[r2SCAN] hexagonal PtYbAs [P6_3/mmc, hexagonal]: orbital-resolved DOS at EF for Yb 5d (eV⁻¹ per Yb atom) = 0.27, orbital-resolved DOS at EF for Yb 4f (eV⁻¹ per Yb atom) = 3.02, orbital-resolved DOS at EF for Pt 5d (eV⁻¹ per Pt atom) = 0.34, orbital-resolved DOS at EF for As 4s (eV⁻¹ per As atom) = 0.026, orbital-resolved DOS at EF for As 4p (eV⁻¹ per As atom) = 0.42
[r2SCAN] monoclinic AuPdV [C2/c, monoclinic]: orbital-resolved DOS at EF for V 3d (eV⁻¹ per V atom) = 1.00, orbital-resolved DOS at EF for Pd 4d (eV⁻¹ per Pd atom) = 0.21, orbital-resolved DOS at EF for Au 5d (eV⁻¹ per Au atom) = 0.13
[r2SCAN] TaVAl [Amm2]: orbital-resolved DOS at EF for Ta 5d (eV⁻¹ per Ta atom) = 0.73, orbital-resolved DOS at EF for V 3d (eV⁻¹ per V atom) = 0.87, orbital-resolved DOS at EF for Al 3p (eV⁻¹ per Al atom) = 0.17
[r2SCAN] orthorhombic ZnPt2Mg [Cmmm, orthorhombic]: orbital-resolved DOS at EF for Pt 5d (eV⁻¹ per Pt atom) = 0.14, orbital-resolved DOS at EF for Zn 3d (eV⁻¹ per Zn atom) = 0.008
[r2SCAN] orthorhombic AlY4Ge3 [Pmm2, orthorhombic]: orbital-resolved DOS at EF for Y 4d (eV⁻¹ per Y atom) = 0.83, orbital-resolved DOS at EF for Al 3p (eV⁻¹ per Al atom) = 0.30, orbital-resolved DOS at EF for Ge 4s (eV⁻¹ per Ge atom) = 0.007, orbital-resolved DOS at EF for Ge 4p (eV⁻¹ per Ge atom) = 0.17
[r2SCAN] tetragonal Zn3RuY4 [P4/mmm, tetragonal]: orbital-resolved DOS at EF for Y 4d (eV⁻¹ per Y atom) = 0.91, orbital-resolved DOS at EF for Ru 4d (eV⁻¹ per Ru atom) = 0.42, orbital-resolved DOS at EF for Zn 3d (eV⁻¹ per Zn atom) = 0.017
[r2SCAN+rVV10] monoclinic AuLa4TeSe2 [P2/m, monoclinic]: orbital-resolved DOS at EF for La 5d (eV⁻¹ per La atom) = 1.06, orbital-resolved DOS at EF for La 4f (eV⁻¹ per La atom) = 0.14, orbital-resolved DOS at EF for Au 5d (eV⁻¹ per Au atom) = 0.058, orbital-resolved DOS at EF for Te 5s (eV⁻¹ per Te atom) = 0.003, orbital-resolved DOS at EF for Te 5p (eV⁻¹ per Te atom) = 0.073, orbital-resolved DOS at EF for Se 4p (eV⁻¹ per Se atom) = 0.11
[r2SCAN] ZrNiPt [Cmcm]: orbital-resolved DOS at EF for Zr 4d (eV⁻¹ per Zr atom) = 0.95, orbital-resolved DOS at EF for Ni 3d (eV⁻¹ per Ni atom) = 0.32, orbital-resolved DOS at EF for Pt 5d (eV⁻¹ per Pt atom) = 0.33
[r2SCAN] rhombohedral IrCa4O6 [R-3c, rhombohedral]: orbital-resolved DOS at EF for Ca 3d (eV⁻¹ per Ca atom) = 0.009, orbital-resolved DOS at EF for Ir 5d (eV⁻¹ per Ir atom) = 0.46, orbital-resolved DOS at EF for O 2p (eV⁻¹ per O atom) = 0.050
[r2SCAN] Sc2ZrRh [P4/mmm]: orbital-resolved DOS at EF for Sc 3d (eV⁻¹ per Sc atom) = 0.48, orbital-resolved DOS at EF for Zr 4d (eV⁻¹ per Zr atom) = 1.35, orbital-resolved DOS at EF for Rh 4d (eV⁻¹ per Rh atom) = 0.42
[r2SCAN] La2Ni3Ga [Fmmm]: orbital-resolved DOS at EF for La 5d (eV⁻¹ per La atom) = 0.77, orbital-resolved DOS at EF for La 4f (eV⁻¹ per La atom) = 0.086, orbital-resolved DOS at EF for Ni 3d (eV⁻¹ per Ni atom) = 0.54, orbital-resolved DOS at EF for Ga 4s (eV⁻¹ per Ga atom) = 0.067, orbital-resolved DOS at EF for Ga 4p (eV⁻¹ per Ga atom) = 0.73
[r2SCAN] monoclinic PtNi6V2 [C2/m, monoclinic]: orbital-resolved DOS at EF for V 3d (eV⁻¹ per V atom) = 0.95, orbital-resolved DOS at EF for Ni 3d (eV⁻¹ per Ni atom) = 0.72, orbital-resolved DOS at EF for Pt 5d (eV⁻¹ per Pt atom) = 0.37
[r2SCAN] LaNi3PdGa [P2/m]: orbital-resolved DOS at EF for La 5d (eV⁻¹ per La atom) = 0.34, orbital-resolved DOS at EF for La 4f (eV⁻¹ per La atom) = 0.039, orbital-resolved DOS at EF for Ni 3d (eV⁻¹ per Ni atom) = 0.40, orbital-resolved DOS at EF for Pd 4d (eV⁻¹ per Pd atom) = 0.12, orbital-resolved DOS at EF for Ga 4s (eV⁻¹ per Ga atom) = 0.036, orbital-resolved DOS at EF for Ga 4p (eV⁻¹ per Ga atom) = 0.29
[r2SCAN] orthorhombic HgCsF5 [Imma, orthorhombic]: orbital-resolved DOS at EF for Hg 5d (eV⁻¹ per Hg atom) = 0.84, orbital-resolved DOS at EF for F 2p (eV⁻¹ per F atom) = 0.40
[r2SCAN] YbHgSn [P63mc]: orbital-resolved DOS at EF for Yb 5d (eV⁻¹ per Yb atom) = 0.19, orbital-resolved DOS at EF for Yb 4f (eV⁻¹ per Yb atom) = 0.21, orbital-resolved DOS at EF for Hg 5d (eV⁻¹ per Hg atom) = 0.016, orbital-resolved DOS at EF for Sn 5s (eV⁻¹ per Sn atom) = 0.014, orbital-resolved DOS at EF for Sn 5p (eV⁻¹ per Sn atom) = 0.14
[r2SCAN] tetragonal Al5CrZr [P4/mmm, tetragonal]: orbital-resolved DOS at EF for Zr 4d (eV⁻¹ per Zr atom) = 0.63, orbital-resolved DOS at EF for Cr 3d (eV⁻¹ per Cr atom) = 0.71, orbital-resolved DOS at EF for Al 3p (eV⁻¹ per Al atom) = 0.19
[r2SCAN] tetragonal AlGa4IrSc [P4/mmm, tetragonal]: orbital-resolved DOS at EF for Sc 3d (eV⁻¹ per Sc atom) = 0.42, orbital-resolved DOS at EF for Ir 5d (eV⁻¹ per Ir atom) = 0.33, orbital-resolved DOS at EF for Ga 4s (eV⁻¹ per Ga atom) = 0.041, orbital-resolved DOS at EF for Ga 4p (eV⁻¹ per Ga atom) = 0.19, orbital-resolved DOS at EF for Al 3p (eV⁻¹ per Al atom) = 0.24
[r2SCAN+rVV10] monoclinic Sn6P2TeSe3 [C2/m, monoclinic]: orbital-resolved DOS at EF for Sn 5s (eV⁻¹ per Sn atom) = 0.19, orbital-resolved DOS at EF for Sn 5p (eV⁻¹ per Sn atom) = 0.18, orbital-resolved DOS at EF for P 3p (eV⁻¹ per P atom) = 0.36, orbital-resolved DOS at EF for Te 5s (eV⁻¹ per Te atom) = 0.021, orbital-resolved DOS at EF for Te 5p (eV⁻¹ per Te atom) = 0.31, orbital-resolved DOS at EF for Se 4p (eV⁻¹ per Se atom) = 0.34
[r2SCAN] Hf4PdAl [I422]: orbital-resolved DOS at EF for Hf 5d (eV⁻¹ per Hf atom) = 1.16, orbital-resolved DOS at EF for Pd 4d (eV⁻¹ per Pd atom) = 0.25, orbital-resolved DOS at EF for Al 3p (eV⁻¹ per Al atom) = 0.33
[r2SCAN] Mg2Au2Al [P4/mbm]: orbital-resolved DOS at EF for Au 5d (eV⁻¹ per Au atom) = 0.068, orbital-resolved DOS at EF for Al 3p (eV⁻¹ per Al atom) = 0.61
[r2SCAN] monoclinic Pd5MgAs2 [C2/m, monoclinic]: orbital-resolved DOS at EF for Pd 4d (eV⁻¹ per Pd atom) = 0.29, orbital-resolved DOS at EF for As 4s (eV⁻¹ per As atom) = 0.074, orbital-resolved DOS at EF for As 4p (eV⁻¹ per As atom) = 0.49
[r2SCAN] rhombohedral V4GeC2 [R-3m, rhombohedral]: orbital-resolved DOS at EF for V 3d (eV⁻¹ per V atom) = 0.98, orbital-resolved DOS at EF for Ge 4s (eV⁻¹ per Ge atom) = 0.047, orbital-resolved DOS at EF for Ge 4p (eV⁻¹ per Ge atom) = 0.14, orbital-resolved DOS at EF for C 2p (eV⁻¹ per C atom) = 0.057
[r2SCAN] AgAl2 [Pmmn]: orbital-resolved DOS at EF for Ag 4d (eV⁻¹ per Ag atom) = 0.048, orbital-resolved DOS at EF for Al 3p (eV⁻¹ per Al atom) = 0.23
[r2SCAN] rhombohedral Rh3Ni3Se8 [R-3m, rhombohedral]: orbital-resolved DOS at EF for Ni 3d (eV⁻¹ per Ni atom) = 0.75, orbital-resolved DOS at EF for Rh 4d (eV⁻¹ per Rh atom) = 0.42, orbital-resolved DOS at EF for Se 4p (eV⁻¹ per Se atom) = 0.46